DFT results

crystal & symmetry & case & method & remark & formation energy per atom [eV per atom] & experimental value \\
\hline
TiZrCN & P4mm & - & revTPSS & doubtful: it includes the strain energy of another functional's geometry & -1.39 & - \\
ordered W0.5Mo0.5Te2 & C2/m & isolated sheet, 1 layer & PBEsol & doubtful: it includes the strain energy of another functional's geometry & -0.06 & - \\
Ba2ZrRuO6 & C2/m & - & LDA & doubtful: it includes the strain energy of another functional's geometry & -2.71 & - \\
Mg2CdZn3O6 & C2 & - & MACE-MPA-0 (machine-learned potential) & - & -1.88 & - \\
AgCu4Al5 & Cm & - & PET-OMat-S (machine-learned potential) & - & -0.15 & - \\
chalcopyrite ZGP & I-42d & - & PBE & - & -0.23 & formation enthalpy = -96.7 kJ/mol, or -0.251 eV/atom \\
NbV4Si3 & I4/mcm & - & PET-MAD-S 1.6 (machine-learned potential) & - & -0.55 & - \\
In3AlSbP3 & Pmm2 & - & PBE & - & -0.24 & - \\
alpha-trisilicon tetranitride & P31c & - & PBE+D3(BJ) & doubtful: it includes the strain energy of another functional's geometry & -1.12 & formation enthalpy = -828.9 kJ/mol (α) \\
Cs4SnPb3I12 & Pm & - & PET-OMat-S (machine-learned potential) & - & -1.16 & - \\
InGaAl2N4 & P1 & - & WC & doubtful: it includes the strain energy of another functional's geometry & -0.81 & - \\
NbWSi4 & Cmmm & - & MACE-MPA-0 (machine-learned potential) & - & -0.42 & - \\
tetragonal spinel Cu2GeO4 & - & - & PBEsol & - & -0.95 & - \\
Mn2P2As3Cl3 & P31m & - & rev-vdW-DF2 & - & -0.32 & - \\
ordered GaTe0.25Se0.75 & Cm & - & PBE+D3(BJ) & - & -0.48 & - \\
MgScIn5HfO12 & C2 & - & LDA & doubtful: it includes the strain energy of another functional's geometry & -2.31 & - \\